According to HSE06 on r2SCAN geometries, a Zn atom (bonded to 5 O at 1.92 to 2.23 Å) in a-InGaZnO (In:Ga:Zn = 3:1:1) (pristine, quenched model 7) (remark: such values missed their lab check; a learned potential made the glass) has a ⁶⁷Zn quadrupolar coupling constant C_Q of -29.0 MHz.
According to HSE06 on r2SCAN geometries, a Zn atom (bonded to 4 O; 3.13 Å from the defect) at an O vacancy (charge 0; the missing O was bonded to 5 Zn; nearest metals Zn at 1.9 Å, Zn at 2.0 Å, Zn at 2.1 Å, Zn at 2.4 Å and Zn at 2.6 Å) in amorphous Ga-Zn oxide (Ga:Zn = 1:5) (remark: such values missed their lab check; a learned potential made the glass) has a ⁶⁷Zn quadrupolar coupling constant C_Q of 20.3 MHz.
According to HSE06 on r2SCAN geometries, a Zn atom (bonded to 4 O; 2.69 Å from the defect) at interstitial H (charge +1; as a hydroxyl; nearest metals Zn at 2.4 Å, Zn at 2.5 Å, Zn at 2.6 Å, Zn at 2.7 Å and In at 2.7 Å) in amorphous indium zinc oxide with an atomic In:Zn ratio of 1:2 (remark: such values missed their lab check; a learned potential made the glass) has a ⁶⁷Zn quadrupolar coupling constant C_Q of 21.0 MHz.
According to LAK on r2SCAN geometries, a Zn atom (bonded to 4 O; 2.85 Å from the defect) at interstitial H (charge +1; as a hydroxyl; nearest metals Zn at 2.3 Å, Zn at 2.4 Å, Zn at 2.8 Å, Zn at 2.8 Å and Zn at 2.8 Å) in amorphous In-Zn oxide (In:Zn = 1:5) (remark: such values missed their lab check; a learned potential made the glass) has a ⁶⁷Zn quadrupolar coupling constant C_Q of -16.3 MHz.
According to DFT-r2SCAN, a Zn atom (bonded to 4 O; 3.59 Å from the defect) at interstitial H (charge -1; as a hydroxyl; nearest metals In at 2.4 Å, Ga at 2.5 Å, In at 2.5 Å, In at 2.6 Å and Zn at 2.7 Å) in a-InGaZnO (In:Ga:Zn = 4:1:1) (remark: such values missed their lab check; a learned potential made the glass; it may ionize in a larger cell; metals trap two of the electrons, and in HSE06 such forms are almost never as stable as charge +1; includes a lasting rearrangement of the glass) has a ⁶⁷Zn quadrupolar coupling constant C_Q of 8.2 MHz and an electric field gradient asymmetry parameter of 0.36.
At the HSE06 on r2SCAN geometries level, a Zn atom (bonded to 5 O; 3.00 Å from the defect) at interstitial H (charge -1; as H on metal; nearest metals Zn at 1.7 Å, Zn at 1.8 Å, Zn at 2.8 Å, Zn at 3.0 Å and In at 3.0 Å) in a-InGaZnO (In:Ga:Zn = 1:1:2) (remark: such values missed their lab check; a learned potential made the glass; usually not the lowest form at this charge) shows a ⁶⁷Zn quadrupolar coupling constant C_Q of 15.4 MHz.
According to DFT-r2SCAN, a Zn atom (bonded to 4 O; 2.70 Å from the defect) at interstitial H (charge -1; as a hydroxyl; nearest metals Zn at 2.3 Å, Zn at 2.3 Å, Zn at 2.6 Å, Zn at 2.7 Å and In at 2.8 Å) in amorphous In-Ga-Zn oxide (In:Ga:Zn = 1:3:6) (remark: such values missed their lab check; a learned potential made the glass; metals trap two of the electrons, and in HSE06 such forms are almost never as stable as charge +1) has a ⁶⁷Zn quadrupolar coupling constant C_Q of -18.7 MHz and an electric field gradient asymmetry parameter of 0.89.
At the LAK on r2SCAN geometries level, a Zn atom (bonded to 4 O; 3.81 Å from the defect) at an O vacancy (charge +2; the missing O was bonded to 4 In; nearest metals In at 2.4 Å, In at 2.4 Å, In at 2.5 Å, In at 2.6 Å and Zn at 3.7 Å) in amorphous In-Zn oxide (In:Zn = 5:1) (remark: such values missed their lab check; a learned potential made the glass) shows a ⁶⁷Zn quadrupolar coupling constant C_Q of 20.5 MHz.
According to HSE06 on r2SCAN geometries, a Zn atom (bonded to 4 O; 3.12 Å from the defect) at two interstitial H from a split H2 (charge 0; as one H on metal and a hydroxyl; the metals nearest to either H are Zn at 1.6 Å, Zn at 2.3 Å, Zn at 2.4 Å, Zn at 2.4 Å and Zn at 2.6 Å) in amorphous indium zinc oxide with an atomic In:Zn ratio of 1:3 (remark: such values missed their lab check; a learned potential made the glass) has a ⁶⁷Zn quadrupolar coupling constant C_Q of -15.8 MHz.
According to HSE06 on r2SCAN geometries, a Zn atom (bonded to 4 O; 3.66 Å from the defect) at an O vacancy with one H 2.5 Å away (charge -1; as H on metal; the missing O was bonded to 3 In; the metals nearest to the vacant site are In at 1.9 Å, In at 2.2 Å, In at 2.4 Å, In at 2.5 Å and Ga at 3.6 Å) in a-InGaZnO (In:Ga:Zn = 5:1:6) (remark: such values missed their lab check; a learned potential made the glass; it may ionize in a larger cell; metals trap two of the electrons, and in HSE06 such forms are almost never as stable as charge +1; includes a lasting rearrangement of the glass) has a ⁶⁷Zn quadrupolar coupling constant C_Q of 15.0 MHz.
According to DFT-r2SCAN, a Zn atom (bonded to 4 O at 1.94 to 2.06 Å) in amorphous gallium zinc oxide with an atomic Ga:Zn ratio of 1:2 (pristine, quenched model 3) (remark: such values missed their lab check; a learned potential made the glass) has a ⁶⁷Zn quadrupolar coupling constant C_Q of 18.0 MHz and an electric field gradient asymmetry parameter of 0.41.
According to DFT-r2SCAN, a Zn atom (neighbours O at 1.92, 2.00 and 2.06 Å; H at 1.59 Å; nearest metal Ga at 2.83 Å; 1.59 Å from the defect) at an O vacancy holding two H (charge 0; as two H on metals; the missing O was bonded to 2 Ga and 1 Zn; nearest metals Ga at 1.8 Å, Ga at 1.9 Å, Zn at 2.4 Å, Zn at 2.6 Å and Ga at 3.4 Å) in amorphous Ga-Zn oxide (Ga:Zn = 1:1) (remark: such values missed their lab check; a learned potential made the glass; includes a lasting rearrangement of the glass) has a ⁶⁷Zn quadrupolar coupling constant C_Q of 22.1 MHz and an electric field gradient asymmetry parameter of 0.17.
According to HSE06 on r2SCAN geometries, a Zn atom (bonded to 4 O; to 5 O without the defect; 2.07 Å from the defect) at an O vacancy with one H 3.4 Å away (charge -1; as H on metal; the missing O was bonded to 1 Ga and 2 Zn; the metals nearest to the vacant site are Zn at 1.6 Å, Zn at 1.7 Å, Zn at 2.1 Å, Zn at 2.2 Å and Zn at 3.3 Å) in a-InGaZnO (In:Ga:Zn = 1:1:4) (remark: such values missed their lab check; a learned potential made the glass; it may ionize in a larger cell; metals trap two of the electrons, and in HSE06 such forms are almost never as stable as charge +1; includes a lasting rearrangement of the glass) has a ⁶⁷Zn quadrupolar coupling constant C_Q of 33.4 MHz.
According to DFT-r2SCAN, a Zn atom (bonded to 4 O; 2.80 Å from the defect) at an O vacancy holding one H (charge -1; as H on metal; the missing O was bonded to 1 Ga and 3 Zn; nearest metals Zn at 1.7 Å, Ga at 2.1 Å, Zn at 2.5 Å, Zn at 2.8 Å and In at 2.8 Å) in a-InGaZnO (In:Ga:Zn = 2:1:2) (remark: such values missed their lab check; a learned potential made the glass; it may ionize in a larger cell; metals trap two of the electrons, and in HSE06 such forms are almost never as stable as charge +1) has a ⁶⁷Zn quadrupolar coupling constant C_Q of -22.8 MHz and an electric field gradient asymmetry parameter of 0.81.
At the HSE06 on r2SCAN geometries level, a Zn atom (bonded to 4 O at 1.92 to 2.01 Å) in a-InGaZnO (In:Ga:Zn = 2:3:1) (pristine, quenched model 6) (remark: such values missed their lab check; a learned potential made the glass) shows a ⁶⁷Zn quadrupolar coupling constant C_Q of -18.7 MHz.
According to HSE06 on r2SCAN geometries, a Zn atom (bonded to 4 O at 1.85 to 2.09 Å) in amorphous In-Ga-Zn oxide (In:Ga:Zn = 2:1:3) (defect-free, quenched sample 5) (remark: such values missed their lab check; a learned potential made the glass) has a ⁶⁷Zn quadrupolar coupling constant C_Q of -33.3 MHz.